Q: What does HSE06-D3(BJ)//r²SCAN+rVV10 give for an inhibitor layer of (dimethylamino)dimethyl(octyl)silane (bound by SiMe2(nOct)(NMe2) + H* → SiC10H23* + C2H7N) on a-HfO2 with an OH site density of 6.7 sites/nm² (1.19 nm² cell) (remark: r2SCAN+rVV10 missed its lab check on layers' densities and losses; one patch of a glass that a learned potential made; sensitive to the site; this layer may not form)?
A: The reaction energy per newly adsorbed molecule as the surface density rises from 0 to 0.8 molecules/nm² is -2.04 eV.

Q: What does transition-state theory on optB88-vdW//r²SCAN+rVV10 give for (cyclopentadienyl)tris(dimethylamido)hafnium adsorbed on a full inhibitor layer of octylphosphonic acid (bound by OctPO3H2 + OH* → PC8H18O3* + H2O; 4.1 per nm²) on amorphous SiO2 with 4.1 OH per nm² (1.45 nm² cell, gas at 10 Pa) (remark: not checked against measurements; one patch of a glass that a learned potential made; the slab has a lower form; with estimated vibrations)?
A: The log₁₀ of the equilibrium fractional surface coverage of the undissociated molecule at 250 °C, reactions excluded is -6.8.

Task: estimate the r²SCAN+rVV10 result for bis(ethylcyclopentadienyl)ruthenium adsorbed on a full inhibitor layer of pyrrole (bound by pyrrole → C4H4N* + ½ H2; 3.9 per nm²) on clean TiN(100) surface (1.78 nm² cell) (remark: not checked against measurements; its electronic state is in doubt).
Answer: energy change on adsorption of the intact molecule (negative if bound) -0.70 eV

Task: estimate the r²SCAN+rVV10 result for the reaction [C6H6N]* + Si(OH)(OtBu)3 → OH* + [C6H6N]Si(OtBu)3* (Si(OH)(OtBu)3 = tris(tert-butoxy)(hydroxy)silane) at a full inhibitor layer of aniline (bound by aniline → C6H6N* + ½ H2; 2.7 per nm²) on clean W(110) (1.48 nm² cell) (remark: an unconfirmed saddle).
Answer: Bader charge of the reacting W atom at the transition state 0.19 e, Bader charge of the reacting N atom at the transition state -1.28 e, Bader charge of the reacting Si atom at the transition state 3.31 e and Bader charge of the reacting O atom at the transition state -1.39 e

Q: What does r²SCAN+rVV10 give for the reaction Ru(EtCp)2 → C14H17Ru* + H* (by C-H scission; Ru(EtCp)2 = bis(ethylcyclopentadienyl)ruthenium) at a full inhibitor layer of phenylphosphonic acid (bound by PhPO3H2 → PC6H6O3* + ½ H2; 1.9 per nm²), less one molecule per cell, on clean Ru(0001) (1.57 nm² cell) (remark: not checked against measurements)?
A: The ETS − E(separated reactants) is -1.36 eV, the activation barrier from the adsorbed state is 0.07 eV, the change in transition-state energy due to the inhibitor (inhibited − uninhibited, most favorable site on each) is 0.93 eV and the reaction energy with the products still adsorbed, referenced to the separated reactants is -2.12 eV.